Calculated properties

1. ordered Ta5Ge2.5Si0.5 [Fmm2, #42], (001) in-plane biaxial strain of -1.2%: MACE-MPA-0 (machine-learned potential) energy difference ΔE with respect to the unstrained lattice 6.423 meV per atom, mean in-plane stress σ_∥ (positive = tensile) -5.311 GPa
2. CdI2-type hafnium diselenide, (0001) in-plane biaxial strain of -0.75%: PBE+D3(BJ) energy difference ΔE with respect to the unstrained lattice 1.531 meV per atom, mean in-plane stress σ_∥ (positive = tensile) -1.090 GPa
3. ordered Pd2Ge0.5Si0.5 [P-6, #174], (0001) in-plane biaxial strain of -0.5%: PBEsol a-axis length 6.530 Å, c 6.977 Å, D_calc 10.18 g cm⁻³, mean nearest-neighbour (NN) spacing 2.475 Å, shortest Si–X distance (X in the first shell) 2.427 Å, longest Si–neighbour distance in the first coordination sphere 2.571 Å
4. VNbS4 [Cmmm]: PET-OMat-S (machine-learned potential) average volume per atom 19 Å^3/atom
5. PbZn5S6 [P3m1]: PBE+D3 calculated band gap E_g 0.6 eV
6. Al2GaInN4 [P3m1, #156], (0001) in-plane biaxial strain of +2%: GW (G₀W₀@PBE) calculated band gap E_g 2.2 eV
7. ordered Si0.5Sn0.5 [I-4m2, #119]: PBE average volume per atom 28 Å^3/atom
8. hexagonal pentamolybdenum trisilicide, -3% [0001] uniaxial strain: PBEsol D(E) averaged from about 0.4 eV below to about 0.4 eV above E_F 0.788 states/eV per atom
9. La3Fe5SnO14 [P321]: PBE+U heat of formation -2.5 eV per atom
10. ordered AlSe0.5S0.5 [P-6m2, #187], with the lattice vectors of Ga2SeS: HSE06@PBE calculated lowest direct band-gap energy E_dir 2.876 eV
11. L10 FePd: CHGNet 0.3.0 (machine-learned potential) (remark: doubtful: it relaxed to a cell whose proportions differ from the given one's by over 8%) average volume per atom 14 Å^3/atom
12. KRbAu2O4 [Amm2]: HSE06@PBE calculated band gap E_g 3.3 eV